With HSE06@PBE, we obtain for the (001) surface of AlTaO4 [P2/c] (9.8 Å film) a conduction band minimum below the vacuum level of 3.11 eV.
With HSE06@PBE, we obtain for the (001) surface plane of Al$_2$Si$_2$O$_7$ [C2/c, No. 15] (8.8 Å thick) a conduction band minimum below the vacuum level of 1.72 eV.